HSE06 on r2SCAN geometries gives an O atom (bonded to 2 Ga and 2 Zn; 2.74 Å from the defect) at interstitial H (charge +1; as a hydroxyl; nearest metals Ga at 2.5 Å, Ga at 2.6 Å, Ga at 2.7 Å, Zn at 2.9 Å and Ga at 2.9 Å) in amorphous Ga-Zn-O with Ga:Zn = 2:1 (remark: such values missed their lab check; a learned potential made the glass; includes a lasting rearrangement of the glass) an oxygen-17 quadrupolar coupling C_Q of -4.68 MHz. r2SCAN predicts that an O atom (bonded to 2 In and 1 Zn; 1.70 Å from the defect) at interstitial H (charge -1; as a hydroxyl; nearest metals Ga at 2.3 Å, Zn at 2.4 Å, In at 2.9 Å, Zn at 3.1 Å and In at 3.3 Å) in non-crystalline In–Ga–Zn oxide with [In]:[Ga]:[Zn] = 2:1:2 (remark: such values missed their lab check; a learned potential made the glass; the structure isn't a minimum in HSE06; metals trap two of the electrons, and in HSE06 such forms are almost never as stable as charge +1; includes a lasting rearrangement of the glass; the sign means little, as η is near 1) has an oxygen-17 quadrupolar coupling C_Q of 3.82 MHz and a quadrupole asymmetry parameter η of 0.90.